First-principles data

crystal & functional & remark & result \\
\hline
lone Pt atom on a substrate-free h-BN monolayer having a divacancy & rev-vdW-DF2 on r2SCAN+rVV10 geometries & not checked against measurements; assumes that the spin changes freely; leaving the opening costs more & barrier to pass through the sheet from where it lands 0.26 eV \\
one Pd atom on defect-free freestanding single-layer 1H-MoS2 & HSE06+rVV10 on r2SCAN+rVV10 geometries & not checked against measurements; the top is a crossing of two electronic states; assumes that the spin changes freely & barrier to pass through the sheet from where it lands 5.32 eV \\
one Zn atom on defect-free freestanding single-layer 1H-WS2 & HSE06+rVV10 on r2SCAN+rVV10 geometries & not checked against measurements & barrier to pass through the sheet from where it lands 6.33 eV \\
one Ta adatom on free-standing monolayer 1H-MoS2 with a 21.8° pentagon-heptagon tilt boundary containing Mo-Mo bonds & rev-vdW-DF2 on r2SCAN+rVV10 geometries & not checked against measurements; leaving the opening costs more & barrier to pass through the sheet from where it lands 1.04 eV; barrier to pass through the sheet from its deepest site 1.06 eV \\
one Ag atom on a free-standing graphene membrane with a H-terminated nanopore made by removing one six-membered ring, with 6 rim atoms bearing one H each & RPBE on r2SCAN+rVV10 geometries & not checked against measurements & barrier to pass through the sheet from where it lands 1.42 eV \\
1T-ZrS2 monolayer, free-standing, with one top-side S point vacancy and one Li atom & RPBE on r2SCAN+rVV10 geometries & not checked against measurements & barrier to pass through the sheet from where it lands (from above) 2.10 eV; barrier to pass through the sheet from where it lands (from below) 2.01 eV \\
one Br atom on free-standing graphene with a six-atom hole (one ring) whose 6 rim atoms are replaced by O & r2SCAN+rVV10 & r2SCAN+rVV10 missed the one such barrier measured; the atom probably desorbs more easily than it passes & barrier to pass through the sheet from where it lands 1.32 eV \\
Nb single atom + V_S(top) in free-standing 1H-NbS2 monolayer & r2SCAN+rVV10 on rev-vdW-DF2 geometries & not checked against measurements; a trap on the path costs more to leave; noisy, as this method makes the sheet falsely magnetic & barrier to pass through the sheet from where it lands (from above) 1.54 eV; barrier to pass through the sheet from where it lands (from below) 1.86 eV \\
one Bi atom on free-standing monolayer h-BN with a single B vacancy whose 3 rim atoms are replaced by O & RPBE on r2SCAN+rVV10 geometries & not checked against measurements; assumes that the spin changes freely & barrier to pass through the sheet from where it lands 5.78 eV \\
isolated Mg atom on suspended pristine bilayer SiO2 (hexagonal) & RPBE on r2SCAN+rVV10 geometries & not checked against measurements & barrier to pass through the sheet from where it lands 1.79 eV \\
one Al atom on free-standing pristine graphene & HSE06+rVV10 on r2SCAN+rVV10 geometries & not checked against measurements & barrier to pass through the sheet from where it lands 9.14 eV \\
single Ir atom on freestanding monolayer 1H-WSe2 with a V_W defect & RPBE on r2SCAN+rVV10 geometries & not checked against measurements; a trap on the path costs more to leave; from below, a trap on the path costs more to leave; leaving the opening costs more & barrier to pass through the sheet from where it lands (from above) 0.14 eV; barrier to pass through the sheet from where it lands (from below) 0.14 eV \\
Na adatom on freestanding h-BN (monolayer) with a four-atom pore, made by removing one N and its three neighbours, with all 6 rim atoms replaced by O & r2SCAN+rVV10 & not checked against measurements; the atom falls into the opening, which then holds it; leaving the opening costs more & barrier to pass through the sheet from where it lands 0.00 eV \\
isolated calcium atom on a free-standing hexagonal BN monolayer with a single boron vacancy & RPBE on r2SCAN+rVV10 geometries & not checked against measurements; leaving the opening costs more & barrier to pass through the sheet from where it lands 3.16 eV \\
isolated Cs atom on unsupported graphene with a carbon divacancy & rev-vdW-DF2 on r2SCAN+rVV10 geometries & not checked against measurements & barrier to pass through the sheet from where it lands 7.94 eV \\
Ga single atom on defective free-standing 1H-MoS2 monolayer with a seven-atom vacancy (1 Mo + its 6 S neighbours) & r2SCAN+rVV10 & not checked against measurements; the empty opening is metastable; the atom falls into the opening, which then holds it; leaving the opening costs more & barrier to pass through the sheet from where it lands 0.00 eV \\
one Cu adatom on free-standing monolayer 1T-PtSe2 with one Pt vacancy & rev-vdW-DF2 on r2SCAN+rVV10 geometries & not checked against measurements; may not be converged; a trap on the path costs more to leave; from below, a trap on the path costs more to leave; leaving the opening costs more & barrier to pass through the sheet from where it lands (from below) 1.04 eV \\
one Co atom on free-standing pristine monolayer 1H-WSe2, at 2% biaxial tension & RPBE on r2SCAN+rVV10 geometries & not checked against measurements; a trap on the path costs more to leave & barrier to pass through the sheet from where it lands 0.68 eV \\
one Y atom on free-standing pristine monolayer GaS & HSE06+rVV10 on r2SCAN+rVV10 geometries & not checked against measurements; a trap on the path costs more to leave; assumes that the spin changes freely & barrier to pass through the sheet from where it lands 0.60 eV \\
Pb adatom on a free-standing 1T-PtS2 monolayer with a nearest-neighbour S divacancy across the layer, one vacancy in the top and one in the bottom face & RPBE on r2SCAN+rVV10 geometries & not checked against measurements; the empty opening is metastable & barrier to pass through the sheet from where it lands 2.28 eV \\
one Re atom on free-standing pristine monolayer 1T-HfSe2 & r2SCAN+rVV10 & not checked against measurements & barrier to pass through the sheet from where it lands 1.31 eV \\
one Fe atom on free-standing monolayer 1H-TaS2 with one S vacancy in the upper face & r2SCAN+rVV10 on rev-vdW-DF2 geometries & not checked against measurements; noisy, as this method makes the sheet falsely magnetic & barrier to pass through the sheet from where it lands (from above) 1.96 eV; barrier to pass through the sheet from where it lands (from below) 2.11 eV \\
single Cd atom on free-standing graphene with an N-doped divacancy (4 rim C atoms replaced by N) & RPBE on r2SCAN+rVV10 geometries & not checked against measurements; leaving the opening costs more & barrier to pass through the sheet from where it lands 0.91 eV \\
Hf single atom + V_S(top) in free-standing 1H-TaS2 monolayer & rev-vdW-DF2 & not checked against measurements & barrier to pass through the sheet from where it lands (from above) 2.30 eV; barrier to pass through the sheet from where it lands (from below) 2.04 eV \\
isolated N atom on free-standing pristine single-layer 1H-MoS2 & RPBE-D3(0) on r2SCAN+rVV10 geometries & r2SCAN+rVV10 missed the one such barrier measured; bonds of the sheet break open; a trap on the path costs more to leave; the atom probably desorbs more easily than it passes; partly strain, at r2SCAN+rVV10's lattice constant & barrier to pass through the sheet from where it lands 1.62 eV \\
Pt adatom on a free-standing 1T-TiS2 monolayer with a nearest-neighbour S divacancy across the layer, one vacancy in the top and one in the bottom face & HSE06+rVV10 on r2SCAN+rVV10 geometries & not checked against measurements; the empty opening is metastable & barrier to pass through the sheet from where it lands 0.90 eV \\
one Pb atom on free-standing monolayer 1H-WS2 with one W vacancy & rev-vdW-DF2 on r2SCAN+rVV10 geometries & not checked against measurements; leaving the opening costs more & barrier to pass through the sheet from where it lands 1.57 eV \\
one In atom on free-standing monolayer 1H-WSe2 with two Se vacancies, one in each face and as close as they can be & HSE06+rVV10 on r2SCAN+rVV10 geometries & not checked against measurements; the saddle is unconfirmed & barrier to pass through the sheet from where it lands 3.05 eV \\
one Re atom on defect-free freestanding single-layer 1H-WSe2 & rev-vdW-DF2 on r2SCAN+rVV10 geometries & not checked against measurements; a trap on the path costs more to leave & barrier to pass through the sheet from where it lands 0.02 eV \\
Fe/h-BN (one Fe atom, pristine unsupported monolayer) & rev-vdW-DF2 on r2SCAN+rVV10 geometries & not checked against measurements; assumes that the spin changes freely & barrier to pass through the sheet from where it lands 4.62 eV \\
free-standing monolayer 1H-MoS2 with one Re_Mo substitutional defect and one adsorbed Rh atom & rev-vdW-DF2 on r2SCAN+rVV10 geometries & not checked against measurements & barrier to pass through the sheet from where it lands 4.16 eV \\
one Ir atom on free-standing graphene with a divacancy whose 4 rim atoms are replaced by N and O in turn & r2SCAN+rVV10 & not checked against measurements; the atom falls into the opening, which then holds it; leaving the opening costs more & barrier to pass through the sheet from where it lands 0.00 eV \\